First-principles data

When a surface Hf atom (bonded to 6 O, and to F of the adsorbate; 1.2 Å below the adsorbate-free surface's top heavy atom) beside intact adsorbed hexafluorobutadiene on bare (001) surface of monoclinic HfO₂ (at a coverage of 0.95/nm²) is calculated with r²SCAN on r²SCAN+rVV10 geometries (remark: the surface is metastable, as it has a lower form; at best metastable, as a reacted form is lower; a bond of the surface opens), the Hf Bader charge (ground state) is 2.64 e and the Bader charge of Hf with the core hole (hole charge included) is 2.79 e.